Q: What does r2SCAN+rVV10 give for triclinic C<sub>6</sub>H<sub>3</sub>B<sub>3</sub>F<sub>9</sub>K<sub>3</sub>(001) (P-1) (F-terminated, with F and B beneath, from the bulk band edges)?
A: The CBM depth below vacuum is 1.94 eV.

Task: estimate the r2SCAN with HSE06 band edges result for Li<sub>Zn</sub> in monoclinic Zn<sub>2</sub>Li<sub>3</sub>SbO<sub>6</sub> (C2/m) (at the allowed chemical potentials that minimize its formation energy) (remark: further charges may be stable).
Answer: formation energy with the Fermi level at midgap -0.37 eV

Task: estimate the r2SCAN+rVV10 with HSE06 band edges result for Cr<sub>Cd</sub> in orthorhombic ordered CdTe<sub>0.25</sub>Se<sub>0.75</sub> (Pmm2) (Wyckoff position 2h (0.5, 0.26, 0.54), at the chemical potential limit most favourable to the defect).
Answer: formation energy with the Fermi level at midgap 0.90 eV

Q: What does r2SCAN+rVV10 with HSE06 band edges give for Te on Cd's site in Cd3ZnTe4 (I-42m) (site 4d at 0 0.5 0.25)?
A: The (2-/1-) charge transition level above the VBM is 1.50 eV and the (2-/1-) charge transition level below the CBM is 0.21 eV.

Q: What does r2SCAN give for a neutral Si vacancy in Ba3SiO5 (I4/mcm) (Si-rich)?
A: The change in net magnetic moment is 0.0 Bohr magnetons.

Task: estimate the HSE06 result for monoclinic SI<sub>2</sub>O<sub>6</sub>(001) (C2/c) (O-terminated, with 2 O beneath, from the bulk band edges).
Answer: valence band maximum below the vacuum level 8.02 eV

Task: estimate the r2SCAN result for tetragonal GaHg<sub>2</sub>AgS<sub>4</sub>(101) (I-42m) (terminated by a half-occupied layer of Ag, with S beneath).
Answer: Δz of surface Ag (positive away from the slab center) -1.00 Å

Task: estimate the r2SCAN result for orthorhombic Al<sub>2</sub>La<sub>2</sub>Ge(010) (Cmcm) (La-terminated, with Ge beneath).
Answer: surface energy γ 0.58 J m⁻²

Q: What does r2SCAN+rVV10 give for triclinic C<sub>20</sub>H<sub>24</sub>N<sub>2</sub>O<sub>14</sub>Rb<sub>2</sub>(001) (P-1) (H-terminated, with HO<sub>2</sub> beneath, from the bulk band edges)?
A: The CBM depth below vacuum is 3.99 eV.

Task: estimate the r2SCAN+rVV10 with HSE06 band edges result for F on Se's site in La2CuGaSe5 (Cmc21) (site 4a at 0 0.31 0.34, in the growth that favours it most).
Answer: formation energy with the Fermi level at midgap 1.22 eV

Task: estimate the r2SCAN with HSE06 band edges result for Li on Mg's site in MgSnN2 (I-42d).
Answer: PL FWHM (300 K, electron capture, initial charge 0) 0.44 eV

Q: What does r2SCAN+rVV10 give for tetragonal AlHg<sub>2</sub>AgTe<sub>4</sub>(110) (I-42m) (AgAlTe<sub>2</sub>-terminated, with Te beneath, from the bulk band edges)?
A: The CBM depth below vacuum is 4.70 eV.